Calculated properties

We ran ωB97M-V/C-PCM//B3LYP-D4 on the aqueous cleavage of the Si-O bond of Si(OH)3-OZr(OH)3 (a cluster model of a silicate of Zr) by acid hydrolysis with H3O⁺ (3 further explicit waters, etchant at 1 mol/L, associative path) (remark: this method missed its lab check; in ωB97M-V/SMD it lies below a neighboring minimum, so is no barrier from that side; includes the metal's uptake of water; the metal may hold too few waters; forms with a further bridge, which can be much lower, were left out) and found that its free energy of the hydrogen-transfer transition state TS2 with respect to the isolated reactants at 25 °C is -10.7 kJ/mol.

When the formation of Al(N(CH₃)₂)2Cl* and RuCl(CO)₃* from Al(N(CH₃)₂)2* and RuCl₂(CO)₃* on the Al termination of RuAl(100) is calculated with harmonic transition-state theory on optB88-vdW//rev-vdW-DF2 (remark: the same calculation in rev-vdW-DF2 missed its lab check on barriers; close to its periodic image, so may depend on the cell's size; a lower path, on which other bonds change too, may exist; a lower minimum lies just before the saddle), the log10 of the forward rate constant in s⁻¹ at 200 °C, per site at unit coverages is 11.1, the log10 of the forward rate constant in s⁻¹ at 300 °C, per site at unit coverages is 11.3 and the log10 of the forward rate constant in s⁻¹ at 400 °C, per site at unit coverages is 11.5.

We ran r²SCAN ΔSCF on r²SCAN+rVV10 geometries on a surface Ir atom (bonded to 9 Ir, and to P of the adsorbate; 1.1 Å below the adsorbate-free surface's top heavy atom) beside intact adsorbed PH3 on 0.25 ML O(fcc)/Ir(111)-(2×2) (areal coverage of 0.98 per square nanometer) (remark: its lab check passed, but had no case like this; at best metastable, as a reacted form is lower) and found that its Ir 4f7/2 binding energy (referenced to the Fermi level, calibrated to one measured line) is 60.57 eV, its E$_{B}$(Ir 4f7/2) − E$_{B}$(substrate Ir 4f7/2) is -0.24 eV, its Ir 4f7/2 initial-state shift vs. the substrate line is -0.50 eV and its final-state (screening) contribution to the Ir 4f7/2 binding energy shift from the substrate line is 0.26 eV.

We ran DFT (r2SCAN) on a Ga atom (bonded to 4 O; 3.81 Å from the defect) at an O vacancy holding one H (charge +1; as H on metal; the missing O was bonded to 2 In and 1 Ga; nearest metals In at 1.8 Å, In at 2.0 Å, Ga at 2.8 Å, In at 3.6 Å and Ga at 3.7 Å) in amorphous In-Ga oxide (In:Ga = 1:1) (remark: not checked against measurements; a learned potential made the glass; includes a lasting rearrangement of the glass; without the cell's charged background, about 0.2 eV higher per unit of positive charge; with the core hole its sign may differ) and found that its initial-state Ga 1s binding energy relative to the average for gallium in the defect-free film is -0.24 eV and its Ga 1s binding energy shift in the initial-state approximation, relative to the same atom without the defect is -0.01 eV.